Computed values

r2SCAN (VASP, relaxed) run on B for Si in the film (site 8, with 7 Ti and 3 Si as neighbours) at a contact of amorphous Ti0.50Si0.50 on Si, sample 17 finished: segregation energy relative to the bulk = -1.03 eV, ΔSBH for electrons = -0.106 eV, dopant-induced volume change ΔV = -20.2 Å3
PET-MAD (a learned potential, unrelaxed) run on Ga for Si in the film (site 11, with 6 Ti, 1 Ge and 2 Si as neighbours) at a contact of amorphous Ti0.50(Si,Ge)0.50 on Si0.5Ge0.5, sample 4 finished: segregation energy relative to the bulk = 0.412 eV
a tunnelling model on r2SCAN (VASP, relaxed, k points: 6) run on Ga substituting for Si in plane 4 (site 1, 4 Si neighbors) at the a-Zr₀.₅₀Si₀.₅₀/Si interface, sample 1 finished: log₁₀ of the contact resistance-area product in Ω·cm² = -9.36
r2SCAN (CP2K, relaxed) run on Al jump along the O-Si⁴⁺-O unit around site 25 (Si-O-Si bond angles of 157° and 138°) in model E of the Si(110)-SiO₂ interface at a strain of +1.5% and a total charge of +1 finished: formation energy referenced to the atom in crystalline Si and the host in the same charge state = 1.18 eV, reaction energy ΔE for the diffusion step = -0.169 eV
PET-MAD (a learned potential) run on Si migration along O-Si⁴⁺-O in amorphous SiO₂ under +1.5% strain (model E, around site 32, Si-O-Si angles 120° and 133°) finished: reaction energy ΔE for the diffusion step = 0.344 eV, migration barrier height ΔE_m = 1.11 eV
OrbMol (a learned potential, on PBE0 structures) run on the reaction of two HF with H3Si-OSiH3 finished: energy barrier = 0.148 eV, reaction energy = -0.204 eV
PET-MAD (a learned potential) run on Si⁰–C–O diffusion step of silicon at the interface between (110)-oriented silicon and SiO₂ with substitutional carbon at the Si¹⁺ position (structural model G, entry 55, 2.34 Å Si–Si separation, 150° Si–O–Si angle) under a strain of -9.0% finished: formation energy with respect to the atom in crystalline silicon = 4.16 eV, reaction energy ΔE for the diffusion step = -2.42 eV
HSE06 with spin–orbit coupling run on Sn substituting for Si in plane 3 (site 3, 4 Si neighbors) at the a-Co₀.₅₀Si₀.₅₀/Si interface, sample 2 finished: segregation energy relative to the bulk = 0.00832 eV, ΔSBH for electrons = -0.0234 eV